First-principles data

Calculations on the reaction BHOC(CH3)(CHC(CH3)(O))* → acac* + BH* on Rh(211) (acac: acetylacetonate) with harmonic transition-state theory on rev-vdW-DF2 (remark: this method missed its lab check on barriers; a bond is so stretched that an adsorbate may be little more than its pieces; further bonds break past the saddle) yield a log10 of the forward rate constant in s⁻¹ (200 °C) of 7.3, a log10 of the forward rate constant in s⁻¹ (300 °C) of 8.2 and a log10 of the forward rate constant in s⁻¹ (400 °C) of 8.9.

Calculations on the aqueous cleavage of the Ge-Si bond of Ge(OSiH3)2(SiH3)-SiH3 (a cluster model of SiGe under its native oxide) by water (3 further explicit waters, in pure water, direct path with no adduct) with PBE0-D3(BJ)/SMD//B3LYP-D4 (remark: this method missed its lab check; in ωB97M-V/SMD it lies below a neighboring minimum, so is no barrier from that side) yield a Gibbs energy of the second transition state relative to the separated reactants (2 H transfers, 25 °C) of 140.8 kJ/mol.

Calculations on the reaction HF(g) → HF(surface, split or whole) on hydroxylated MgO (111) facet (initially 13.1 bridging OH/nm²) at a surface uptake of 8.7 HF/nm² (surface area of 0.92 nm² per cell) with r2SCAN+rVV10 (remark: not checked against measurements; a rebuilt layer, which a real surface needn't reach) yield a mean reaction energy (from zero up to this coverage) of -1.48 eV and a mean reaction energy (from 6.6 per nm² up to this coverage) of -1.45 eV.

Calculations on t-ZrO2:Ba (P42/nmc) with 3.12% Ba on the cation sublattice and 1.56% charge-compensating V_O on the O sublattice (εxx = εyy = -3% referred to the polar phase's (111) plane, this phase's own lowest-energy orientation, one SQS realization, Zr31BaO63) with DFT-PBEsol (remark: the same calculation in r2SCAN+rVV10 missed its lab check; the tetragonal cell is distorted, and is tetragonal only on average) yield a mean static permittivity (at fixed strain) of 35.8, a static permittivity normal to the film (at fixed strain, with its fourfold axis at about 55° to the film's normal) of 45.8, a lowest principal static permittivity (at fixed strain) of 19.2, a middle principal static permittivity (at fixed strain) of 32.7 and a highest principal static permittivity (at fixed strain) of 55.6.

With ωB97M-V//PBE0-D3(BJ), we obtain for the gas-phase reaction TaCl4(NiPr2) → TaCl4 + NiPr2 (remark: not checked against measurements) a bond dissociation enthalpy at 298 K of 297.2 kJ/mol, a Gibbs energy of reaction at 298 K and 1 bar of 237 kJ/mol, a Gibbs energy of reaction at 500 K and 1 bar of 196 kJ/mol and a Gibbs energy of reaction at 700 K and 1 bar of 156 kJ/mol.

With DFT-r2SCAN, we obtain for sulfur atom replacing aluminum at the Σ3 [1-10](111) symmetric tilt grain boundary in IrAl of CsCl type (substituted for Al where the boundary is most open, one solute atom per 0.62 nm² of grain boundary) (remark: not checked against measurements) a segregation energy from a substitutional site in bulk IrAl (negative if bound) of -2.22 eV.

Calculations on Sr-Ge co-doped wurtzite GaN with 8.33% Sr and 8.33% Ge on the cation sites (zero stress, one Ga40Sr4Ge4N48 special quasirandom structure (SQS)) with DFT-PBEsol (remark: the same calculation in r2SCAN+rVV10 missed its lab check) yield an optical permittivity perpendicular to c of 6.23 and an optical permittivity along c of 6.42.

Calculations on polar orthorhombic (Pca21) ZrO2 with Al on 6.25% of the cation sites and Ta on 6.25% of the cation sites ((001) film with εxx = εyy = 0% in the film plane, one quasirandom Zr28Al2Ta2O64 supercell, monodomain, index 1 for the long axis, index 3 for the polarization direction relative to fluorite) with DFT-PBEsol (remark: not checked against measurements) yield an elastic constant C44 of 78 GPa, an elastic constant C55 of 69 GPa and an elastic constant C66 of 108 GPa.